Within r2SCAN meta-GGA, a (10-10)-oriented surface of hafnium cobalt germanide (Hf2Co3Ge) (No. 194) (4.3 Å thick film) is found to have a mean distance to the nearest neighbour of 2.449 Å, a distance between the film's outermost nuclei of 3.140 Å and a shortest distance between two atoms of 2.293 Å.